DFT results

With GGA-PBEsol, we obtain for BaSc4Si3 (space group P4/mmm) (remark: doubtful: it includes the strain energy of another functional's geometry) a formation energy of -0.53 eV per atom.
With r²SCAN, we obtain for orthorhombic PbCl2 a computed band gap of 4.31 eV. Measurements on it find a band gap of 4.86 eV (orthorhombic, 5 K, from n=1 and n=2 excitons, assumed hydrogenic, exciton series).
Calculations on monoclinic NbTa2TiC4 (space group C2/m, monoclinic) (under uniaxial strain of +1% in the [100] direction) with r²SCAN yield a lattice constant a of 10.51 Å, a lattice constant b of 3.135 Å, a lattice constant c of 5.431 Å, a density of 10.38 g/cm³, a mean distance to the nearest neighbour of 2.204 Å and a shortest distance from C to its first shell of neighbours of 2.193 Å.
With GGA-PBEsol, we obtain for Ti2NbVO8 (space group Cmm2) (at 6 GPa) a volume of 10.3 Å³ per atom.
Calculations on HfVTi2Si4 (space group Pmm2) with r²SCAN yield a volume of 15.2 Å³ per atom.
With vdW-DF-cx, we obtain for orthorhombic SbB2N3 (space group Fmm2, orthorhombic) a volume of 11.2 Å³ per atom.
With vdW-DF-cx, we obtain for orthorhombic ZnCl2 (space group Pna2_1, orthorhombic) (under uniaxial strain of -0.8% in the [010] direction) a computed smallest direct gap of 4.472 eV.
Calculations on PdIn (space group Pm-3m) (at 3 GPa) with r²SCAN yield a density of states within about 0.2 eV of the Fermi level of 0.304 states/eV per atom and a mean Fermi velocity of 11.30 10⁵ m/s.
With DFT-LDA, we obtain for cubic In2O (space group Pn-3m, cubic) a density of states within about 0.2 eV of the Fermi level of 0.519 states/eV per atom, an elastic constant C11 of 83.08 GPa, an elastic constant C12 of 55.08 GPa and an elastic constant C44 of -11.46 GPa.
Calculations on rhombohedral ZrHfCd2O6 (space group R3, rhombohedral) with WC yield a volume of 13.1 Å³ per atom.
With SevenNet-0+D3(BJ) (machine-learned potential), we obtain for orthorhombic AlB3N4 (space group Imm2, orthorhombic) (pressurized to 0.5 GPa) a volume of 9.6 Å³ per atom.
With DFT-LDA, we obtain for monoclinic NbTaZrN3 (space group C2/c, monoclinic) (remark: doubtful: the cells may differ in a second way, such as a distortion that only some of them made, so their differences needn't come from the stated change) a density of states within about 0.4 eV of the Fermi level of 0.332 states/eV per atom and an energy relative to the Imm2 order of -11.36 meV/atom.
With vdW-DF-cx, we obtain for CrPC (space group R-3m) a density of states within about 0.2 eV of the Fermi level of 0.697 states/eV per atom.
With GGA-PBE, we obtain for monoclinic ordered Ga1.5Al0.5O3 (space group Cm, monoclinic) (+3% equibiaxial strain in (001), other strain components zero) a mean distance to the nearest neighbour of 1.905 Å, a shortest distance from O to its first shell of neighbours of 1.874 Å and a longest distance from O to its first shell of neighbours of 2.151 Å.
With GGA-PBE, we obtain for tetragonal TiZrBa2O6 (space group P4/mmm, tetragonal) (biaxially strained by +1.5% in the (001) plane) (remark: doubtful) a mean electron effective mass of 0.70 electron masses.
Calculations on MgTiSe3 (space group P4mm) with rev-vdW-DF2 yield a lowest optical phonon at the zone centre (negative if imaginary) of -25.85 cm⁻¹.